BaSrCu4O4 (I-4m2) | PBE+U (remark: doubtful: it includes the strain energy of another functional's geometry) | alloy formation enthalpy from the I41/amd parent compounds SrCu2O2 and BaCu2O2 8.724 meV atom⁻¹